Computed values

Compound & Space group & Method & DOS near E$_F$ (about ±0.4 eV) [states/eV per atom] & Spin polarization P close to the Fermi level [%] & Highest spin moment of any atom [μ_B] \\
\hline
Mn$_4$Pt$_2$Pd$_2$CoNi$_3$ & I4mm & r2SCAN-L & 0.822 & -6.41 & 3.785 \\